Crystal & Symmetry & Case & Method & Density of states within about 0.4 eV of the Fermi level [states/eV per atom] \\
\hline
Ga$_5$AlSn intermetallic & P4/mmm, #123 & neutral H interstitial (H$_{i}$), 28-atom cell & HISS & 0.300 \\
A15 Mo$_3$Sn & - & - & LDA & 0.565 \\